Calculated properties

Compound  Symmetry  System  Method  Result  observed
ordered SnS$_{0.5}$Se$_{1.5}$  P2$_1$/m, #11  nanosheet, 2-layer stack  rev-vdW-DF2  harmonic mean of the directional hole effective masses 0.393 m0  -
rock-salt ZnO  Fm-3m  (001) surface, 10.7 Å film  vdW-DF-cx  CBM depth below vacuum 3.90 eV  ZnO (P63mc): electron affinity = 4.2 eV (approximate value)
KF  Fm-3m  (110) surface, 7.5 Å film  HSE06@PBE  calculated direct gap E$_g$,dir 6.664 eV  bulk KF (rocksalt, Fm-3m): band gap = 10.7 eV
Al4In2P2As3Sb  Cm  -  PET-MAD-S 1.6 (machine-learned potential)  cell volume per atom 24.8 Å³/atom  -